[r2SCAN] Ni6Ga2Al (C2/m): density ρ = 8.368 g cm⁻³, ⟨dNN⟩ = 2.440 Å, a-axis lattice constant = 4.419 Å, lattice constant b = 12.56 Å, cell length c = 4.176 Å, conventional unit-cell parameter β = 117.4 degrees
[HSE06] La₂Pt₂O₇ (Fd-3m, #227): density ρ = 8.980 g cm⁻³, ⟨dNN⟩ = 2.100 Å, a-axis lattice constant = 10.49 Å, mean distance between the platinum site and the 6 closest atoms = 2.036 Å
[r2SCAN] Cd₂GeSe₄ (I-4, #82): density ρ = 5.350 g cm⁻³, ⟨dNN⟩ = 2.463 Å, a-axis lattice constant = 5.754 Å, cell length c = 11.50 Å, minimum distance from Cd to any other atom = 2.664 Å
[r²SCAN+D3(BJ)] C₂₁H₁₂OTe₂ (P2/c, #13) (remark: doubtful: the cells may differ in a second way, such as a distortion that only some of them made, so their differences needn't come from the stated change): density ρ = 2.167 g cm⁻³, a-axis lattice constant = 15.71 Å, lattice constant b = 6.724 Å, cell length c = 7.823 Å, conventional unit-cell parameter β = 96.59 degrees
[HSE06] MgCd2Te3 (Cm), Imm2 order: density ρ = 5.032 g cm⁻³, ⟨dNN⟩ = 2.810 Å
[HSE06] CsBaP (P4/nmm, #129): density ρ = 3.862 g cm⁻³, ⟨dNN⟩ = 3.293 Å, a-axis lattice constant = 5.633 Å, cell length c = 8.160 Å, mean distance between the barium site and the 4 closest atoms = 3.210 Å
[r2SCAN] ordered AlAs₀.₅Sb₀.₅ (R3m, #160): density ρ = 3.983 g cm⁻³, ⟨dNN⟩ = 2.529 Å, a-axis lattice constant = 4.193 Å, cell length c = 41.18 Å, mean distance between the aluminum site and the 4 closest atoms = 2.572 Å
[PBEsol] Mn2CoGe (P4/mmm): density ρ = 8.669 g cm⁻³, ⟨dNN⟩ = 2.528 Å, a-axis lattice constant = 3.576 Å, cell length c = 3.617 Å, mean distance between the manganese site and the 12 closest atoms = 2.538 Å
[r2SCAN] Cu₂ZnO₄ (I4₁/amd, #141): density ρ = 5.574 g cm⁻³, ⟨dNN⟩ = 1.855 Å, a-axis lattice constant = 5.426 Å, cell length c = 10.38 Å, minimum distance from Cu to any other atom = 1.837 Å
[PBEsol] Cs₂MgGeS₄ (I-42m, #121): density ρ = 3.660 g cm⁻³, ⟨dNN⟩ = 2.551 Å, a-axis lattice constant = 8.192 Å, cell length c = 6.639 Å, mean distance between the cesium site and the 10 closest atoms = 3.503 Å
[r2SCAN] K₂NbBr₄I₂ (I4/mmm, #139): density ρ = 3.896 g cm⁻³, ⟨dNN⟩ = 2.881 Å, a-axis lattice constant = 7.483 Å, cell length c = 11.33 Å, mean distance between the potassium site and the 12 closest atoms = 3.832 Å
[r2SCAN] Zr₂CdC (P6₃/mmc, #194): density ρ = 6.936 g cm⁻³, ⟨dNN⟩ = 2.524 Å, a-axis lattice constant = 3.332 Å, cell length c = 15.28 Å, mean distance between the cadmium site and the 12 closest atoms = 3.270 Å
[r2SCAN] Co₂FeNi₆ (C2/m, #12): density ρ = 9.058 g cm⁻³, ⟨dNN⟩ = 2.448 Å, a-axis lattice constant = 7.902 Å, lattice constant b = 3.488 Å, cell length c = 7.436 Å, conventional unit-cell parameter β = 109.8 degrees
[r2SCAN] Ca2SnMg2Se5 (I4mm): density ρ = 4.355 g cm⁻³, ⟨dNN⟩ = 2.789 Å, a-axis lattice constant = 4.116 Å, cell length c = 28.91 Å, mean distance between the calcium site and the 6 closest atoms = 2.921 Å
[r2SCAN] Ta₈Si (I4/mmm, #139): density ρ = 15.54 g cm⁻³, ⟨dNN⟩ = 2.795 Å, a-axis lattice constant = 9.571 Å, cell length c = 3.442 Å, mean distance between the tantalum site and the 12 closest atoms = 2.962 Å
[r2SCAN] Au2CuIn (Fm-3m): density ρ = 13.98 g cm⁻³, ⟨dNN⟩ = 2.805 Å, a-axis lattice constant = 6.478 Å, minimum distance from Au to any other atom = 2.805 Å
[r2SCAN] copper zinc germanium selenide (Aem2, #39): density ρ = 5.529 g cm⁻³, ⟨dNN⟩ = 2.402 Å, a-axis lattice constant = 7.922 Å, lattice constant b = 7.929 Å, cell length c = 11.11 Å [measured: Cu2ZnGeSe4 (tetragonal): density = 5.54 g/cm³ (calculated from lattice parameters)]
[PBEsol] ordered CaS₀.₅Se₀.₅ (I-42d, #122): density ρ = 2.458 g cm⁻³, ⟨dNN⟩ = 2.730 Å, a-axis lattice constant = 6.395 Å, cell length c = 12.63 Å, mean distance between the calcium site and the 4 closest atoms = 2.759 Å
[PBEsol] TiCrFe₂Ir₂Al₂ (P-4m2, #115) (remark: not the ground state): density ρ = 10.64 g cm⁻³, ⟨dNN⟩ = 2.537 Å, a-axis lattice constant = 4.149 Å, cell length c = 5.894 Å, mean distance between the chromium site and the 8 closest atoms = 2.531 Å
[PBEsol] Fe4N3 (I4/mmm), spins alternating (100) planes: density ρ = 7.404 g cm⁻³, ⟨dNN⟩ = 1.939 Å
[r2SCAN] Mg₂NiAg (Fm-3m, #225): density ρ = 5.626 g cm⁻³, ⟨dNN⟩ = 2.742 Å, a-axis lattice constant = 6.333 Å, mean distance between the silver site and the 8 closest atoms = 2.742 Å
[rVV10] C₁₁H₂₀P₂O₃ (P1, #1): density ρ = 1.272 g cm⁻³, ⟨dNN⟩ = 1.159 Å, a-axis lattice constant = 5.912 Å, lattice constant b = 7.808 Å, cell length c = 7.894 Å
[r2SCAN] ordered ScZn₂.₅Hg₀.₅ (Amm2, #38): density ρ = 7.485 g cm⁻³, ⟨dNN⟩ = 2.737 Å, a-axis lattice constant = 4.379 Å, lattice constant b = 5.843 Å, cell length c = 10.71 Å, mean distance between the mercury site and the 12 closest atoms = 2.933 Å
[HSE06] ordered PbSr₀.₅Ca₀.₅Se₂ (P2/m, #10): density ρ = 6.106 g cm⁻³, ⟨dNN⟩ = 3.051 Å, a-axis lattice constant = 7.524 Å, lattice constant b = 4.345 Å, cell length c = 7.565 Å, conventional unit-cell parameter β = 109.3 degrees